DFT results

PET-OMAD-S (machine-learned potential) gives TiTa4Ru5 in P4/mmm an E_f of -0.40 eV per atom.
DFT-PBE predicts that DyMnZn3 in Cmcm has an E_f of -0.08 eV per atom.
PET-OMat-S (machine-learned potential) gives Ge5Si2C3 in R3m, rhombohedral an E_f of 0.47 eV per atom.
DFT-PBE gives HfZrCN in P21/m, monoclinic (remark: doubtful: it includes the strain energy of another functional's geometry) an E_f of -1.52 eV per atom.
DFT-r2SCAN gives TaNbN in Cm, monoclinic an E_f of -1.07 eV per atom.
DFT-PBE predicts that ScB3N4 in P3m1 has an E_f of -0.99 eV per atom.
rev-vdW-DF2 gives Pd3NiTe4 in R3m, rhombohedral an E_f of -0.24 eV per atom.
DFT (LDA) predicts that Ba2BiNbO6 in P4/mmm (remark: doubtful: it includes the strain energy of another functional's geometry) has an E_f of -2.73 eV per atom.
DFT-r2SCAN gives GeZrO4 in P-4m2, tetragonal (remark: doubtful: it includes the strain energy of another functional's geometry) an E_f of -2.54 eV per atom.
PBE+D4 predicts that SrAg4AsSb in R3m, rhombohedral has an E_f of -0.26 eV per atom.
PET-OMAD-S (machine-learned potential) gives SnSi2C3 in Cmc21, orthorhombic an E_f of 0.10 eV per atom.
DFT-PBEsol predicts that Y5InN6 in C2/m, monoclinic has an E_f of -1.54 eV per atom.